Computed values

Calculations on a Na atom occupying a Sr lattice site (Na_Sr) (site 3 of 3) in δ-SrSiO3 (site fraction 1/6) with LDA (remark: doubtful: it includes the strain energy of another functional's geometry) yield a substitution energy E_sub of 5.3 eV.
With r2SCAN, we obtain for a Te atom occupying a Sn lattice site (Te_Sn) in α-SnO (space group P4/nmm, tetragonal) (site fraction 1/16) (remark: doubtful: it includes the strain energy of another functional's geometry) a substitution energy E_sub of 3.5 eV.
With r²SCAN+SOC, we obtain for Bi substituting for Cu in PtCu3 (space group Pm-3m) (1 in 24) (remark: doubtful: it includes the strain energy of another functional's geometry) a substitution energy E_sub of 1.2 eV.
With HSE06, we obtain for Pt substituting for Ge (site 2 of 3) in CaGeO3 wollastonite (space group P-1) (1 in 6) a substitution energy E_sub of 6.5 eV.
With HSE06, we obtain for an Ag atom occupying a Hg lattice site (Ag_Hg) in Na2HgSnSe4 (sodium mercury tin selenide) (space group I-4, tetragonal) (site fraction 1/4) a substitution energy E_sub of 1.2 eV.
Calculations on a Co atom occupying a Ni lattice site (Co_Ni) (next to 8 Ni and 4 Pt) in Fe-Pt-Ni compound FePt3Ni12 (space group Fmmm, orthorhombic) (site fraction 1/24) with PBEsol yield a substitution energy E_sub of 0.0 eV.
Calculations on an I atom occupying a Se lattice site (I_Se) (site 2 of 3) in ZnIn2SSe3 (space group P1, triclinic) (site fraction 1/15) with r2SCAN yield a substitution energy E_sub of 1.5 eV.
Calculations on a Cu atom occupying an Ag lattice site (Cu_Ag) in Pt-Ag compound Pt3Ag (space group P-6m2, hexagonal) (site fraction 1/9) with r2SCAN yield a substitution energy E_sub of -0.1 eV.
With TM, we obtain for a Cl atom occupying a Se lattice site (Cl_Se) in Ga2SeTe2 (space group Cc, monoclinic) (site fraction 1/6) (remark: doubtful: it includes the strain energy of another functional's geometry) a substitution energy E_sub of 0.2 eV.
Calculations on Ga substituting for Ge (next to 3 S) in Ge5SSe3Te (space group R3m) (1 in 20) with HSE06 yield a substitution energy E_sub of -0.3 eV.
With r2SCAN, we obtain for an Au atom occupying a Mg lattice site (Au_Mg) (site 4 of 5) in Mg-In-Ga compound Mg12In3Ga (space group P4/mmm, tetragonal) (site fraction 1/48) a substitution energy E_sub of -0.8 eV.
With MACE-MPA-0 (machine-learned potential), we obtain for a Zn atom occupying an In lattice site (Zn_In) in Ge2BiInTe5 (space group P3m1, trigonal) (site fraction 1/4) (remark: doubtful: it includes the strain energy of another functional's geometry) a substitution energy E_sub of 0.1 eV.
With HSE06, we obtain for a P atom occupying a N lattice site (P_N) (site 3 of 3) in WMo4N5 (tungsten molybdenum nitride) (space group P-6m2, hexagonal) (site fraction 1/20) a substitution energy E_sub of 0.8 eV.
With HSE06, we obtain for C substituting for Ni in Ni2SiO4 (space group Fd-3m) (1 in 16) (remark: doubtful: it includes the strain energy of another functional's geometry) a substitution energy E_sub of 7.0 eV.
With HSE06, we obtain for a Bi atom occupying a Sb lattice site (Bi_Sb) (4-fold site) in La2Pd4AuSb3 (lanthanum palladium gold antimonide) (space group C222, orthorhombic) (site fraction 1/9) a substitution energy E_sub of 0.6 eV.
Calculations on an Au atom occupying an Ir lattice site (Au_Ir) in Sr-Ca-La-Ir compound Sr2CaLaIr (space group P4/mmm, tetragonal) (site fraction 1/6) with HSE06 yield a substitution energy E_sub of -0.4 eV.